DFT results

At the HSE06 on r2SCAN+rVV10 geometries level, an antipolar Pbca ZrO₂ (100) slab in vacuum (6 cation layers) (indexed on a 10.1 × 5.3 × 5.1 Å cell, at +1.5% biaxial strain, bare) (remark: not checked against measurements; the k-mesh can miss a band edge) shows an electron affinity (from the bulk band edge, mean of both faces) of 3.24 eV.